We ran VASP (HSE06 single points, Freysoldt) on threefold vacancy beside Ge in ZrO2 at Δμ(O) = −3 eV and found that its optical depth of the first trapped electron is 3.67 eV and its E_b is 0.486 eV.